Computed values

BaAu3 (Pmmm) was studied in r²SCAN, where its ρλ product along the least favorable axis equals 50.7 ×10⁻¹⁶ Ω m².
YAg3Te3 (R-3) was studied in r2SCAN+rVV10, where its distance to the convex hull equals 11 meV atom⁻¹, its cohesive energy equals 3.69 eV atom⁻¹, its density equals 6.97 g/cm³ and its E_form (SOC) equals -0.634 eV atom⁻¹.